Simulation summary

Crystal; Symmetry; Theory; Powder d [pm/V]; Largest d with pump and harmonic polarised alike [pm/V]; Miller ratio [pm/V]
AgZnPS4; Pna21; r²SCAN; 10.7; 19.9; 0.096